Calculated properties

crystalline Ta3HfN4/HfSiO4 interface, interfacial oxygen 2 nm⁻²
functional: r2SCAN
remark: a learned potential made the glass; this method failed its lab check
effective work function of the metal on the dielectric: 5.541 eV

Al3Ru/ZrO2 interface
functional: r2SCAN
remark: a learned potential made the glass; this method failed a lab check: effective work function on HfO₂
effective work function of the metal on the dielectric: 3.626 eV

crystalline Mo3ZrN4 on amorphous HfO2 with 7 O/nm² between them
functional: r2SCAN
remark: a learned potential made the glass; this method failed its lab check
effective work function of the metal on the dielectric: 4.119 eV

crystalline Ti3VN4/HfO2 interface, interfacial oxygen 2 nm⁻²
functional: r2SCAN
remark: a learned potential made the glass; this method failed its lab check
effective work function of the metal on the dielectric: 4.450 eV

crystalline Ti/Al2O3 interface, interfacial oxygen 2 nm⁻²
functional: r2SCAN
remark: a learned potential made the glass; this method failed its lab check
effective work function of the metal on the dielectric: 3.683 eV

crystalline TaZrN2/Al2O3 interface, interfacial oxygen 7 nm⁻²
functional: r2SCAN
remark: a learned potential made the glass; this method failed its lab check
effective work function of the metal on the dielectric: 4.732 eV

MgRu on amorphous HfO2
functional: r2SCAN
remark: a learned potential made the glass; this method failed a lab check: effective work function on HfO₂
effective work function of the metal on the dielectric: 3.351 eV

Ag3Sb on amorphous Al2O3
functional: r2SCAN
remark: a learned potential made the glass; this method failed a lab check: effective work function on HfO₂
effective work function of the metal on the dielectric: 4.450 eV

Ir on amorphous HfO2
functional: r2SCAN
remark: a learned potential made the glass; this method failed a lab check: effective work function on HfO₂
effective work function of the metal on the dielectric: 4.733 eV

Mn3Zr/Al2O3 interface
functional: r2SCAN
remark: a learned potential made the glass; this method failed a lab check: effective work function on HfO₂
effective work function of the metal on the dielectric: 3.726 eV

Ag3Y on amorphous SiO2
functional: r2SCAN
remark: a learned potential made the glass
effective work function of the metal on the dielectric: 3.585 eV
work function of the separated electrode: 3.315 eV
unrelaxed work of separation: 1.227 J/m2

AuZr on amorphous ZrO2
functional: r2SCAN
remark: a learned potential made the glass; this method failed a lab check: effective work function on HfO₂
effective work function of the metal on the dielectric: 3.715 eV

crystalline TiVN2/HfO2 interface, interfacial oxygen 4.5 nm⁻²
functional: r2SCAN
remark: a learned potential made the glass; this method failed its lab check
effective work function of the metal on the dielectric: 5.364 eV

crystalline Ta3Mo/Al2O3 interface
functional: r2SCAN
remark: a learned potential made the glass; this method failed its lab check
effective work function of the metal on the dielectric: 4.126 eV

Zn3Mo on amorphous SiO2
functional: r2SCAN
remark: a learned potential made the glass
effective work function of the metal on the dielectric: 3.927 eV
work function of the separated electrode: 4.248 eV
unrelaxed work of separation: 0.217 J/m2

crystalline TiVN2/Al2O3 interface, interfacial oxygen 4.5 nm⁻²
functional: r2SCAN
remark: a learned potential made the glass; this method failed its lab check
effective work function of the metal on the dielectric: 5.502 eV

CrNb/HfSiO4 interface
functional: r2SCAN
remark: a learned potential made the glass; this method failed a lab check: effective work function on HfO₂
effective work function of the metal on the dielectric: 3.999 eV

crystalline TiN/HfSiO4 interface, interfacial oxygen 7 nm⁻²
functional: r2SCAN
remark: a learned potential made the glass; this method failed its lab check
effective work function of the metal on the dielectric: 5.818 eV

crystalline Ti3TaC4/HfO2 interface, interfacial oxygen 4.5 nm⁻²
functional: r2SCAN
remark: a learned potential made the glass; this method failed its lab check
effective work function of the metal on the dielectric: 3.612 eV

crystalline HfC/HfO2 interface, interfacial oxygen 4.5 nm⁻²
functional: r2SCAN
remark: a learned potential made the glass; this method failed its lab check
effective work function of the metal on the dielectric: 3.553 eV

crystalline Re3Mo/Al2O3 interface, interfacial oxygen 7 nm⁻²
functional: r2SCAN
remark: a learned potential made the glass; this method failed its lab check
effective work function of the metal on the dielectric: 5.275 eV

Zr3Cu/SiO2 interface
functional: r2SCAN
remark: a learned potential made the glass
effective work function of the metal on the dielectric: 3.518 eV
work function of the separated electrode: 3.481 eV

crystalline NbTiN2 on amorphous HfO2 with 7 O/nm² between them
functional: r2SCAN
remark: a learned potential made the glass; this method failed its lab check
effective work function of the metal on the dielectric: 5.365 eV

crystalline TaVN2/Al2O3 interface, interfacial oxygen 7 nm⁻²
functional: r2SCAN
remark: a learned potential made the glass; this method failed its lab check
effective work function of the metal on the dielectric: 5.826 eV

crystalline Mo3TaC4/ZrO2 interface, interfacial oxygen 4.5 nm⁻²
functional: r2SCAN
remark: a learned potential made the glass; this method failed its lab check
effective work function of the metal on the dielectric: 4.141 eV

crystalline Ru3Ni/ZrO2 interface, interfacial oxygen 2 nm⁻²
functional: r2SCAN
remark: a learned potential made the glass; this method failed its lab check
effective work function of the metal on the dielectric: 4.635 eV

AuW/HfO2 interface
functional: r2SCAN
remark: a learned potential made the glass; this method failed a lab check: effective work function on HfO₂
effective work function of the metal on the dielectric: 4.493 eV

Mg3Ti/HfO2 interface
functional: r2SCAN
remark: a learned potential made the glass; this method failed a lab check: effective work function on HfO₂
effective work function of the metal on the dielectric: 3.380 eV

Zr3Hf/ZrO2 interface
functional: r2SCAN
remark: a learned potential made the glass; this method failed a lab check: effective work function on HfO₂
effective work function of the metal on the dielectric: 3.710 eV

largely disordered Tc3Zr/Al2O3 interface, interfacial oxygen 7 nm⁻²
functional: r2SCAN
remark: a learned potential made the glass; this method failed its lab check
effective work function of the metal on the dielectric: 4.592 eV

crystalline NbAlC2/Al2O3 interface
functional: r2SCAN
remark: a learned potential made the glass; this method failed its lab check
effective work function of the metal on the dielectric: 3.843 eV

crystalline Nb3VN4 on amorphous HfO2
functional: r2SCAN
remark: a learned potential made the glass; this method failed its lab check
effective work function of the metal on the dielectric: 3.797 eV